{"compound": "YZr3N4", "space_group": "Pm-3m", "method": "PET-OMAD-S (machine-learned potential)", "remark": "without LO-TO splitting", "maximum zone-center phonon frequency (no LO-TO splitting) [cm⁻¹]": 562}
{"compound": "tetragonal Nb3Zn2In", "space_group": "No. 123", "system": "lattice fixed to that of Hf3Zn2In", "method": "MACE-MPA-0 (machine-learned potential)", "remark": "without LO-TO splitting", "maximum zone-center phonon frequency (no LO-TO splitting) [cm⁻¹]": 190}
{"compound": "triclinic C2F6O3", "space_group": "No. 2", "method": "DFT-LDA", "calculated minimum direct band gap [eV]": 4.632}
{"compound": "tetragonal Ca4AsSbO", "space_group": "No. 107", "system": "ε_biax = -0.8% in the (100) plane", "method": "DFT (r2SCAN)", "atomic volume [Å^3/atom]": 24.0}
{"compound": "B2 VRu", "space_group": "No. 221", "method": "DFT (PBEsol)", "transverse elastic wave velocity in the polycrystal [km s⁻¹]": 3.048, "θ_D from elastic constants [K]": 433.1}
{"compound": "monoclinic Rb2CaThO4", "space_group": "No. 10", "system": "ε_biax = +2.4% in the (010) plane", "method": "MS1", "atomic volume [Å^3/atom]": 19.4}
{"compound": "tetragonal Hf5Cd", "space_group": "No. 123", "system": "[100] axis strained uniaxially by +1%", "method": "DFT (PBEsol)", "density of states within about 0.2 eV of the Fermi energy [states/eV per atom]": 1.173, "E_strained − E_unstrained [meV per atom]": 0.808, "uniaxial normal stress (compression negative) [GPa]": 1.057}
{"compound": "trigonal WVS3Te", "space_group": "No. 156", "method": "PBEsol+DMFT", "largest lasting magnetic moment of any d shell in the paramagnetic regime [μ_B]": 0.567, "largest instantaneous d-electron local moment [μ_B]": 1.843, "quasiparticle mass enhancement factor m*/m_b": 1.543}